## NaHf2Cl6 (P-31m)
PBEsol results
D(E) averaged from about 0.2 eV below to about 0.2 eV above EF: 0.807 states/eV per atom